Q: What does r²SCAN give for Ti8MoIr (P4/n)?
A: The net magnetization is 0.0 μ_B/atom.